First-principles data

Si(111) with a single hydrogen atom chemisorbed on each first-layer silicon atom, etch step (*Si)GeBr3 + HCl(g) → *SiH + GeBr3Cl(g) (HCl breaking the last Ge-Si back bond), lateral cell size: 1.15 nm² by r2SCAN+rVV10 → μ⊥(TS) − μ⊥(initial surface) per cell, positive toward the vacuum -0.09 e Å, Hirshfeld charge on the reacting Si atom at the transition state 0.06 e, Hirshfeld charge on the reacting Ge atom at the transition state 0.30 e, Hirshfeld charge on the reacting Cl atom at the transition state -0.16 e, Hirshfeld charge on the reacting H atom at the transition state -0.02 e, Δμ⊥ per cell (outward positive, post-step minus pre-step surface, any gas product gone) 0.38 e Å